Ni4GaAl3 [R3] by r2SCAN (remark: metallic, and in good metals electrons carry most of the heat) → bulk over shear modulus 1.98, longitudinal sound speed 6.54 km/s, transverse sound speed 3.59 km/s, mean sound speed 4.01 km/s, Debye temperature 520 K, minimum lattice thermal conductivity 1.5 W/(m K)
Ca2LuNbO6 [P21/c] by r2SCAN → bulk over shear modulus 1.78, longitudinal sound speed 6.91 km/s, transverse sound speed 3.91 km/s, mean sound speed 4.35 km/s, Debye temperature 554 K, minimum lattice thermal conductivity 1.5 W/(m K)
BaNiIn2 [Cmcm] by r2SCAN (remark: metallic, and in good metals electrons carry most of the heat) → bulk over shear modulus 1.92, longitudinal sound speed 3.42 km/s, transverse sound speed 1.90 km/s, mean sound speed 2.11 km/s, Debye temperature 213 K, minimum lattice thermal conductivity 0.46 W/(m K)
Ca8SnBi5 [I-4] by r2SCAN+rVV10 (remark: metallic, and in good metals electrons carry most of the heat) → bulk over shear modulus 1.79, longitudinal sound speed 3.41 km/s, transverse sound speed 1.93 km/s, mean sound speed 2.14 km/s, Debye temperature 202 K, minimum lattice thermal conductivity 0.40 W/(m K)
BaPtSn [C2/m] by r2SCAN (remark: metallic, and in good metals electrons carry most of the heat) → bulk over shear modulus 1.88, longitudinal sound speed 2.72 km/s, transverse sound speed 1.52 km/s, mean sound speed 1.69 km/s, Debye temperature 163 K, minimum lattice thermal conductivity 0.34 W/(m K)
Pd3Cu4Au2 [C2/m] by r2SCAN (remark: metallic, and in good metals electrons carry most of the heat) → bulk over shear modulus 3.39, longitudinal sound speed 4.30 km/s, transverse sound speed 1.98 km/s, mean sound speed 2.23 km/s, Debye temperature 275 K, minimum lattice thermal conductivity 0.79 W/(m K)
Sr2Pd3AgAl4 [P-4m2] by r2SCAN (remark: metallic, and in good metals electrons carry most of the heat) → bulk over shear modulus 3.92, longitudinal sound speed 4.35 km/s, transverse sound speed 1.90 km/s, mean sound speed 2.14 km/s, Debye temperature 233 K, minimum lattice thermal conductivity 0.60 W/(m K)
NiPO4 [Pnma] by r2SCAN+U → bulk over shear modulus 1.12, longitudinal sound speed 6.00 km/s, transverse sound speed 3.83 km/s, mean sound speed 4.21 km/s, Debye temperature 572 K, minimum lattice thermal conductivity 1.6 W/(m K)
Sr2CaAs2 [Ibam] by r2SCAN+rVV10 → bulk over shear modulus 1.93, longitudinal sound speed 4.15 km/s, transverse sound speed 2.30 km/s, mean sound speed 2.56 km/s, Debye temperature 241 K, minimum lattice thermal conductivity 0.49 W/(m K)
NbNiPt5 [P4/mmm] by r2SCAN (remark: metallic, and in good metals electrons carry most of the heat) → bulk over shear modulus 2.41, longitudinal sound speed 4.57 km/s, transverse sound speed 2.36 km/s, mean sound speed 2.65 km/s, Debye temperature 316 K, minimum lattice thermal conductivity 0.83 W/(m K)
K3SmAs2S8 [C2/c] by r2SCAN+rVV10 → bulk over shear modulus 1.80, longitudinal sound speed 3.37 km/s, transverse sound speed 1.91 km/s, mean sound speed 2.12 km/s, Debye temperature 210 K, minimum lattice thermal conductivity 0.44 W/(m K)
La3Pd2PtIn3 [P-62m] by r2SCAN (remark: metallic, and in good metals electrons carry most of the heat) → bulk over shear modulus 3.64, longitudinal sound speed 3.59 km/s, transverse sound speed 1.61 km/s, mean sound speed 1.81 km/s, Debye temperature 187 K, minimum lattice thermal conductivity 0.45 W/(m K)
SrSc4Pt5 [P4/mmm] by r2SCAN (remark: metallic, and in good metals electrons carry most of the heat) → bulk over shear modulus 2.71, longitudinal sound speed 4.06 km/s, transverse sound speed 2.02 km/s, mean sound speed 2.26 km/s, Debye temperature 253 K, minimum lattice thermal conductivity 0.63 W/(m K)
Ca2AgAu2 [Immm] by r2SCAN (remark: metallic, and in good metals electrons carry most of the heat) → bulk over shear modulus 2.76, longitudinal sound speed 3.34 km/s, transverse sound speed 1.65 km/s, mean sound speed 1.85 km/s, Debye temperature 192 K, minimum lattice thermal conductivity 0.45 W/(m K)
Ag2Mg2TeO6 [C2/m] by r2SCAN → bulk over shear modulus 2.79, longitudinal sound speed 4.83 km/s, transverse sound speed 2.38 km/s, mean sound speed 2.67 km/s, Debye temperature 332 K, minimum lattice thermal conductivity 0.93 W/(m K)
CrRuF6 [R-3] by r2SCAN+U → bulk over shear modulus 1.29, longitudinal sound speed 4.62 km/s, transverse sound speed 2.85 km/s, mean sound speed 3.15 km/s, Debye temperature 410 K, minimum lattice thermal conductivity 1.1 W/(m K)
Mn3Co4Sb [I4/mmm] by r2SCAN (remark: metallic, and in good metals electrons carry most of the heat) → bulk over shear modulus 1.75, longitudinal sound speed 6.21 km/s, transverse sound speed 3.53 km/s, mean sound speed 3.93 km/s, Debye temperature 505 K, minimum lattice thermal conductivity 1.4 W/(m K)
GdOsB2 [Pnma] by r2SCAN (remark: metallic, and in good metals electrons carry most of the heat) → bulk over shear modulus 1.61, longitudinal sound speed 5.62 km/s, transverse sound speed 3.28 km/s, mean sound speed 3.64 km/s, Debye temperature 465 K, minimum lattice thermal conductivity 1.3 W/(m K)
Y6NiAs2 [P-62m] by r2SCAN (remark: metallic, and in good metals electrons carry most of the heat) → bulk over shear modulus 1.75, longitudinal sound speed 4.66 km/s, transverse sound speed 2.66 km/s, mean sound speed 2.95 km/s, Debye temperature 302 K, minimum lattice thermal conductivity 0.65 W/(m K)
Pd8AuAl2 [C2/m] by r2SCAN (remark: metallic, and in good metals electrons carry most of the heat) → bulk over shear modulus 3.44, longitudinal sound speed 4.61 km/s, transverse sound speed 2.11 km/s, mean sound speed 2.38 km/s, Debye temperature 288 K, minimum lattice thermal conductivity 0.81 W/(m K)
TlFeMo2O8 [Pnma] by r2SCAN+U → bulk over shear modulus 1.33, longitudinal sound speed 3.33 km/s, transverse sound speed 2.04 km/s, mean sound speed 2.25 km/s, Debye temperature 268 K, minimum lattice thermal conductivity 0.66 W/(m K)
BaGeB2S6 [P1] by r2SCAN → bulk over shear modulus 1.65, longitudinal sound speed 4.97 km/s, transverse sound speed 2.88 km/s, mean sound speed 3.20 km/s, Debye temperature 351 K, minimum lattice thermal conductivity 0.81 W/(m K)
CuAgAuAl [F-43m] by r2SCAN (remark: metallic, and in good metals electrons carry most of the heat) → bulk over shear modulus 4.59, longitudinal sound speed 4.06 km/s, transverse sound speed 1.67 km/s, mean sound speed 1.89 km/s, Debye temperature 228 K, minimum lattice thermal conductivity 0.68 W/(m K)
Mo2Co3Ir3 [Pm] by r2SCAN (remark: metallic, and in good metals electrons carry most of the heat) → bulk over shear modulus 1.95, longitudinal sound speed 5.62 km/s, transverse sound speed 3.10 km/s, mean sound speed 3.46 km/s, Debye temperature 436 K, minimum lattice thermal conductivity 1.2 W/(m K)